Simulation summary

## bare Ge(001)-2×1 surface, reaction BH3(g) → BH2* + H* (dissociative adsorption; BH2 goes to the Ge atom and H to the Sn atom) at neighbouring atoms of two dimers in one row (bare Ge and bare Sn), in-plane supercell area 2.56 nm²
r²SCAN+rVV10 results
TS distance between the B and Ge atoms that become bonded: 2.07 angstrom
TS distance between the H and Sn atoms that become bonded: 1.80 angstrom
d(B–H) at the TS (bond cleaved): 2.09 angstrom
lower bound on the imaginary frequency of the transition state: 476 cm^-1

## gaseous [AlH2(NMe2)]2
PBE0-D3(BJ) results
r(Al-H) between the central atom and the ligand: 1.592 angstrom
r(Al-N) between the central atom and the ligand: 1.962 angstrom
intrinsic atomic orbital charge on the central Al: 0.77 e
QTAIM atomic charge q(Al) at the central atom: 2.33 e
M–M distance, where M is the central atom: 2.773 angstrom

## orthorhombic silicon carbodiimide nitride (Aea2, orthorhombic), boron substitutional on nitrogen, 8b site, CN = 1 (C), d_avg = 1.21 Å
G0W0 from r²SCAN + r²SCAN relaxation energies results
remark: the carriers may be the host's own; a charge may not be stable; the host's gap may be too narrow; not converged with the cell's size; not checked against measurements
(-2/-1) defect level above the top of the valence band: 5.62 eV

## aqueous half-reaction [Cu(CH4N2O)(H2O)5]²⁺ + e⁻ ⇌ [Cu(CH4N2O)(H2O)2]⁺ + 3 H2O, ligand, in any protonation state: urea
ωB97M-V/SMD//B3LYP-D4 with no outer waters and a literature proton hydration energy results
remark: this method missed its lab check; the method's mean absolute error on like measurements is 0.49 V
standard potential E° vs. SHE: 0.68 V

## amorphous 1:2:1 indium-gallium-zinc oxide, O atom (bonded to 1 Ga and 2 Zn at 1.83 to 1.98 Å), quenched structure 3, no defects
LAK on r²SCAN geometries results
remark: such values missed their lab check; a learned potential made the glass
¹⁷O NMR quadrupolar coupling parameter C_Q: -2.87 MHz

## separation of gas-phase Bi(NH2) into neutral Bi and NH2 fragments
B2GP-PLYP-D3(BJ)//ωB97X-D3(BJ) results
remark: not checked against measurements
BDE at 0 K: 2.02 eV

## wurtzite zinc(II) oxide, palladium substitutional on zinc, μ_tot(q = +2) = 2 μB, μ_tot(q = +1) = 3 μB
r2SCAN meta-GGA results
remark: a lower electronic state was found; one vibration describes it poorly; one charge would lose its carrier to a band; such values missed their lab check
effective phonon energy at charge +2, +2/+1 configuration coordinate: 39 meV
Huang-Rhys parameter for charge state +1, from the relaxed geometry of charge state +2: 36
effective phonon energy at charge +1, +2/+1 configuration coordinate: 37 meV

## loss of one H atom from adsorbed SiH3CH2CHCH2 to the surface, forming SiH2CH2CHCH2* and H*, on Si-terminated NiSi2(111)
harmonic transition-state theory on rev-vdW-DF2 results
remark: this method missed its lab check on barriers
log10 k_f(200 °C) in s⁻¹: 5.0
log10 k_f(300 °C) in s⁻¹: 6.2
log10 k_f(400 °C) in s⁻¹: 7.1
log10 of the reverse rate constant in s⁻¹ at 300 °C, per site at unit coverages: 1.3
reactive sticking coefficient at 300 °C (log10): -3.2

## elementary step Al(CH3)3F* + * → Al(CH3)2F* + CH3* on Al-terminated Al3Ti(110)
optB88-vdW//rev-vdW-DF2 results
remark: the same calculation in rev-vdW-DF2 missed its lab check
E_a from the adsorbed reactant: 0.25 eV

## elementary step HCl* → Cl* + H* on I/Rh(111) (I precoverage 6.0 nm⁻²), slab cell with a surface area of 1.01 nm²
harmonic transition-state theory on RPBE//rev-vdW-DF2 results
log10 of the reverse rate constant in s⁻¹ at 300 °C, per site at unit coverages: 7.9

## 5-layer stack of MoS2 in AbA BcB CbC BcB CaC stacking, bottom-up stacking notation, uppercase anions
rev-vdW-DF2 results
remark: not checked against measurements
unit-cell parameter frozen at the single-layer value: 3.163 angstrom
interlayer binding energy E_b per interface: 22.71 meV Å⁻²
electrostatic potential difference (vacuum above minus vacuum below): -126.0 mV
out-of-plane polarization P_2D (positive upward): -1.116 pC/m

## W adatom on W(110) (bcc), surface reconstruction not considered
DFT (PBEsol) results
remark: not checked against measurements
ΔE_f (bulk reference): 1.39 eV

## ZrSi2 (Cmcm), Zr vacancy
PBEsol + transition-state theory with r²SCAN vibrations results
remark: the same calculation in r2SCAN missed its lab check on diffusion in compounds; a lower path may exist
log10 D_d ∥ c (defect diffusivity in cm²/s, T = 300 °C): -45.7

## the reaction SiOC(CH3)(CHC(CH3)(O))* → acac* + Si* on Ir(111), acac: acetylacetonate
r²SCAN+rVV10//rev-vdW-DF2 results
remark: not checked against measurements
energy of reaction with all species adsorbed separately: 0.34 eV

## SiHF2* decomposition to SiHF* + F* on the Si termination of C49-TiSi2(021) in the a < c < b cell setting
harmonic transition-state theory on r²SCAN+rVV10//rev-vdW-DF2 results
remark: the same calculation in rev-vdW-DF2 missed its lab check on barriers
log10 k_f(200 °C) in s⁻¹: 3.7
log10 k_f(300 °C) in s⁻¹: 5.3
log10 k_f(400 °C) in s⁻¹: 6.4
log10 of the reverse rate constant in s⁻¹ at 300 °C, per site at unit coverages: 5.7

## hydroxylated anatase TiO2(001), with 4.7 terminal OH per nm², etch step *Ti + *OH + HCl(g) + H2O(g) → *Ti-Cl + H2O(g) + H2O(g) (HCl turning OH into H2O, with H2O as the proton's relay), 1.28 nm² cell
r²SCAN+rVV10 results
ZPE correction to the co-adsorption energy of the two molecules in the pre-reaction state: 0.18 eV
ZPE(separated products) − ZPE(separated reactants): 0.04 eV

## gas-phase reaction AlMe2(NH2) → AlMe2 + NH2
a collision-limit estimate on ωB97M-V//PBE0-D3(BJ) results
remark: not checked against measurements
upper bound on log10(k∞/s⁻¹) at 200 °C: -33.1
upper bound on log10(k∞/s⁻¹) at 300 °C: -24.1
upper bound on log10(k∞/s⁻¹) at 400 °C: -17.8

## gaseous Ta(OMe)3, name: trimethoxotantalum
r²SCAN-D4//ωB97X-D3(BJ) results
remark: not checked against measurements
vertical ionization potential: 5.58 eV
adiabatic IP: 5.50 eV

## low-density a-InGaZnO4 model with ρ = 4.75 g·cm⁻³, O atom (bonded to 1 In, 1 Ga and 1 Zn at 1.89 to 2.09 Å), quenched structure 6, no defects
r2SCAN meta-GGA results
remark: such values missed their lab check; a learned potential made the glass
¹⁷O NMR quadrupolar coupling parameter C_Q: 4.15 MHz
asymmetry parameter η of the electric field gradient tensor: 0.29

## AlH2(EtCp) adsorbed on Al/Ir-terminated IrAl(110)
optB88-vdW//rev-vdW-DF2 results
remark: the same calculation in rev-vdW-DF2 missed its lab check on binding energies; a bond is so stretched that an adsorbate may be little more than its pieces; a pose with a barely broken bond is lower; some starts fell apart, so it may be short-lived
Gibbs free energy change on adsorption (harmonic) at 200 °C and 10 Pa: -1.84 eV
Gibbs free energy change on adsorption (harmonic) at 300 °C and 10 Pa: -1.55 eV
Gibbs free energy change on adsorption (harmonic) at 400 °C and 10 Pa: -1.27 eV

## bare Ru(0001), Cl atom (bonded to Al, and to Ru of the surface) of intact adsorbed AlMe2Cl, coverage 0.99 per nm²
r²SCAN ΔSCF on r²SCAN+rVV10 geometries results
remark: not checked against measurements; at best metastable, as a reacted form is lower
core-level Cl 2p3/2 binding-energy shift (relative to Cl bonded to Al in gaseous AlMe2Cl, after adding the adsorbate-free surface's work function): -1.32 eV
initial-state part of the Cl 2p3/2 shift (relative to Cl bonded to Al in gaseous AlMe2Cl, after adding the adsorbate-free surface's work function): 1.63 eV
final-state (screening) part of the Cl 2p3/2 shift (relative to Cl bonded to Al in gaseous AlMe2Cl, after adding the adsorbate-free surface's work function): -2.95 eV

## monoclinic (P21/c) ZrO2 with La on 6.25% and Ge on 3.12% of cation sites and compensating vacancies on 1.56% of O sites, zero external stress, random alloy modelled by one Zr29La2GeO63 SQS
HSE06 hybrid DFT results
remark: not checked against measurements
calculated bandgap energy (counting any defect levels): 5.3 eV

## Zn(C2H5)(acac)/Co(0001) adsorption system, acac: acetylacetonate
rev-vdW-DF2 results
remark: a bond is so stretched that an adsorbate may be little more than its pieces; some starts fell apart, so it may be short-lived
closest Zn(ads)–Co(surf) contact: 2.51 angstrom
closest C(ads)–Co(surf) contact: 1.99 angstrom
closest O(ads)–Co(surf) contact: 1.98 angstrom
closest H(ads)–Co(surf) contact: 1.80 angstrom
d(Zn–C) in the adsorbate: 1.98 angstrom
longest carbon-carbon bond length in the adsorbate: 1.53 angstrom

## amorphous Si3N4 with 4.3 NH2 and 4.3 NH per 100 Å² of surface, bis(cyclopentadienyl)dimethylhafnium adsorbed, in-plane cell area 1.16 nm²
r²SCAN+rVV10 results
remark: one patch of a glass that a learned potential made; the slab has a lower form
closest approach of the molecule's C to any surface H atom: 2.35 angstrom
net Bader charge on the adsorbed molecule: 0.00 e